DFT-PBEsol predicts that trigonal ordered Ge0.25Si0.75 [P3m1] has a bulk modulus B of 88 GPa.